{"compound": "triclinic AgPdF6", "space_group": "P-1, #2", "method": "r2SCAN", "elastic constant (C44) [GPa]": 25.2, "elastic constant (C55) [GPa]": 20.6, "elastic constant (C66) [GPa]": 17.1, "elastic constant (C14) [GPa]": 12.3, "elastic constant (C15) [GPa]": 10.0, "elastic constant (C16) [GPa]": -0.6}
{"compound": "monoclinic lithium ethanethiolate", "space_group": "P2_1/c, #14", "method": "r2SCAN+rVV10", "elastic constant (C11) [GPa]": 14.0, "elastic constant (C12) [GPa]": 10.5, "elastic constant (C13) [GPa]": 4.8, "elastic constant (C22) [GPa]": 22.9, "elastic constant (C23) [GPa]": 8.3, "elastic constant (C33) [GPa]": 24.3}
{"compound": "tetragonal ThFeAsN", "space_group": "P4/nmm, #129", "method": "r2SCAN", "elastic constant (C11) [GPa]": 199, "elastic constant (C12) [GPa]": 64.1, "elastic constant (C13) [GPa]": 57.8, "elastic constant (C33) [GPa]": 101, "elastic constant (C44) [GPa]": 37.2, "elastic constant (C66) [GPa]": 86.3}
{"compound": "monoclinic Mg3Ni7As4", "space_group": "C2/m, #12", "method": "r2SCAN", "elastic constant (C46) [GPa]": 2.5}
{"compound": "tetragonal Y2Zn7Al", "space_group": "P-4m2, #115", "method": "r2SCAN", "elastic constant (C11) [GPa]": 122, "elastic constant (C12) [GPa]": 57.4, "elastic constant (C13) [GPa]": 75.1, "elastic constant (C33) [GPa]": 114, "elastic constant (C44) [GPa]": 52.1, "elastic constant (C66) [GPa]": 45.1}
{"compound": "monoclinic CoNi2", "space_group": "C2/m, #12", "method": "r2SCAN", "elastic constant (C44) [GPa]": 117, "elastic constant (C55) [GPa]": 111, "elastic constant (C66) [GPa]": 62.4, "elastic constant (C15) [GPa]": -12.3, "elastic constant (C25) [GPa]": -29.4, "elastic constant (C35) [GPa]": 48.1}
{"compound": "monoclinic AsP3", "space_group": "Cm, #8", "method": "r2SCAN+rVV10", "elastic constant (C44) [GPa]": 57.0, "elastic constant (C55) [GPa]": 5.4, "elastic constant (C66) [GPa]": 14.8, "elastic constant (C15) [GPa]": -0.3, "elastic constant (C25) [GPa]": -1.5, "elastic constant (C35) [GPa]": 1.8}
{"compound": "Ba2Zn4Ga", "space_group": "P21/m", "method": "r2SCAN", "elastic constant (C11) [GPa]": 47.5, "elastic constant (C12) [GPa]": 32.9, "elastic constant (C13) [GPa]": 17.4, "elastic constant (C22) [GPa]": 51.4, "elastic constant (C23) [GPa]": 23.0, "elastic constant (C33) [GPa]": 61.7}
{"compound": "tetragonal Cs2Ca2BiSb", "space_group": "P4mm, #99", "method": "r2SCAN+rVV10", "elastic constant (C11) [GPa]": 38.1, "elastic constant (C12) [GPa]": 6.5, "elastic constant (C13) [GPa]": 12.9, "elastic constant (C33) [GPa]": 29.7, "elastic constant (C44) [GPa]": 4.5, "elastic constant (C66) [GPa]": 16.7}
{"compound": "monoclinic CrTi2Se4", "space_group": "C2/m, #12", "method": "r2SCAN", "elastic constant (C44) [GPa]": 46.3, "elastic constant (C55) [GPa]": 42.9, "elastic constant (C66) [GPa]": 32.3, "elastic constant (C15) [GPa]": -6.5, "elastic constant (C25) [GPa]": 0.9, "elastic constant (C35) [GPa]": 1.7}
{"compound": "monoclinic Na3GaSe3", "space_group": "P2_1/c, #14", "method": "r2SCAN+rVV10", "elastic constant (C44) [GPa]": 10.3, "elastic constant (C55) [GPa]": 13.1, "elastic constant (C66) [GPa]": 7.8, "elastic constant (C15) [GPa]": -1.0, "elastic constant (C25) [GPa]": 5.1, "elastic constant (C35) [GPa]": -0.1}
{"compound": "triclinic vanadium dioxide", "space_group": "P1, #1", "method": "r2SCAN+U", "elastic constant (C45) [GPa]": 8.5, "elastic constant (C46) [GPa]": -5.8, "elastic constant (C56) [GPa]": -1.5}
{"compound": "beta-NaFeO2-type magnesium silicon nitride", "method": "r2SCAN", "elastic constant (C44) [GPa]": 132, "elastic constant (C55) [GPa]": 93.7, "elastic constant (C66) [GPa]": 140}
{"compound": "Y6RhSe3S2", "space_group": "C2/m", "method": "r2SCAN", "elastic constant (C46) [GPa]": -8.8}
{"compound": "tetragonal LaAg2SnSi", "space_group": "I4mm, #107", "method": "r2SCAN", "elastic constant (C11) [GPa]": 138, "elastic constant (C12) [GPa]": 49.8, "elastic constant (C13) [GPa]": 62.2, "elastic constant (C33) [GPa]": 129, "elastic constant (C44) [GPa]": 56.6, "elastic constant (C66) [GPa]": 40.0}
{"compound": "triclinic C16H15NO", "space_group": "P1, #1", "method": "r2SCAN+rVV10", "elastic constant (C11) [GPa]": 11.3, "elastic constant (C12) [GPa]": 7.4, "elastic constant (C13) [GPa]": 11.4, "elastic constant (C22) [GPa]": 28.4, "elastic constant (C23) [GPa]": 5.1, "elastic constant (C33) [GPa]": 20.2}
{"compound": "C14H12CuN4O4", "space_group": "C2/c", "method": "r2SCAN+rVV10", "elastic constant (C46) [GPa]": 0.6}
{"compound": "orthorhombic niobium oxytrifluoride", "space_group": "P2_12_12_1, #19", "method": "r2SCAN", "elastic constant (C44) [GPa]": 37.0, "elastic constant (C55) [GPa]": 35.7, "elastic constant (C66) [GPa]": 27.0}
{"compound": "orthorhombic Ba2InSbTe5", "space_group": "Cmc2_1, #36", "method": "r2SCAN+rVV10", "elastic constant (C11) [GPa]": 65.4, "elastic constant (C12) [GPa]": 19.4, "elastic constant (C13) [GPa]": 30.0, "elastic constant (C22) [GPa]": 48.7, "elastic constant (C23) [GPa]": 21.9, "elastic constant (C33) [GPa]": 47.8}
{"compound": "Y4GeSi3", "space_group": "Pmm2", "method": "r2SCAN", "elastic constant (C11) [GPa]": 182, "elastic constant (C12) [GPa]": 67.7, "elastic constant (C13) [GPa]": 23.7, "elastic constant (C22) [GPa]": 170, "elastic constant (C23) [GPa]": 42.0, "elastic constant (C33) [GPa]": 204}
{"compound": "rhombohedral Ti6CSb", "space_group": "R-3, #148", "method": "r2SCAN", "elastic constant (C15) [GPa]": -4.3}
{"compound": "TaCoNiRh", "space_group": "Pmmm", "method": "r2SCAN", "elastic constant (C44) [GPa]": 166, "elastic constant (C55) [GPa]": 164, "elastic constant (C66) [GPa]": 180}
{"compound": "rhombohedral Ba9Y2Si6O24", "space_group": "R-3, #148", "method": "r2SCAN", "elastic constant (C15) [GPa]": -9.2}
{"compound": "monoclinic Hf2Pd3Cu2", "space_group": "C2/m, #12", "method": "r2SCAN", "elastic constant (C46) [GPa]": 0.0}
{"compound": "triclinic LaSe2F", "space_group": "P-1, #2", "method": "r2SCAN", "elastic constant (C45) [GPa]": 7.3, "elastic constant (C46) [GPa]": 0.0, "elastic constant (C56) [GPa]": -0.7}
{"compound": "monoclinic ZnNiF5", "space_group": "C2/c, #15", "method": "r2SCAN+U", "remark": "elastically unstable", "elastic constant (C44) [GPa]": 4.3, "elastic constant (C55) [GPa]": 59.6, "elastic constant (C66) [GPa]": 4.1, "elastic constant (C15) [GPa]": 48.4, "elastic constant (C25) [GPa]": -26.8, "elastic constant (C35) [GPa]": -11.1}
{"compound": "tetragonal LaMgAgSi2", "space_group": "I-4m2, #119", "method": "r2SCAN", "elastic constant (C11) [GPa]": 148, "elastic constant (C12) [GPa]": 41.1, "elastic constant (C13) [GPa]": 55.9, "elastic constant (C33) [GPa]": 126, "elastic constant (C44) [GPa]": 54.3, "elastic constant (C66) [GPa]": 46.2}
{"compound": "orthorhombic YbAlB4", "space_group": "Cmmm, #65", "method": "r2SCAN", "elastic constant (C44) [GPa]": 107, "elastic constant (C55) [GPa]": 103, "elastic constant (C66) [GPa]": 221}
{"compound": "monoclinic C12H15BrN2O2", "space_group": "P2_1/m, #11", "method": "r2SCAN+rVV10", "elastic constant (C44) [GPa]": 1.3, "elastic constant (C55) [GPa]": 10.4, "elastic constant (C66) [GPa]": 4.3, "elastic constant (C15) [GPa]": 2.2, "elastic constant (C25) [GPa]": -1.7, "elastic constant (C35) [GPa]": -1.8}
{"compound": "cryolite-type Na3ScCl6", "method": "r2SCAN", "elastic constant (C46) [GPa]": -0.8}
{"compound": "monoclinic Mo2Co3Rh3", "space_group": "Pm, #6", "method": "r2SCAN", "elastic constant (C11) [GPa]": 460, "elastic constant (C12) [GPa]": 126, "elastic constant (C13) [GPa]": 159, "elastic constant (C22) [GPa]": 452, "elastic constant (C23) [GPa]": 169, "elastic constant (C33) [GPa]": 422}
{"compound": "orthorhombic LaCo2SiC", "space_group": "Cmcm, #63", "method": "r2SCAN", "elastic constant (C44) [GPa]": 57.2, "elastic constant (C55) [GPa]": 104, "elastic constant (C66) [GPa]": 81.2}